r2SCAN-D4//PBE0-D3(BJ) gives the gas-phase reaction Co(MeCp)2 + NH3 → Co(MeCp)(NH2) + MeCpH (remark: not checked against measurements; a ground state's spin is unsure) a 298 K reaction enthalpy of 162.2 kJ mol⁻¹.
CCSD(T)//PBE0-D3(BJ) gives the gas-phase reaction ZrCl3(OEt) → ZrHCl3 + MeCHO (remark: not checked against measurements) a 298 K reaction enthalpy of 272.3 kJ mol⁻¹.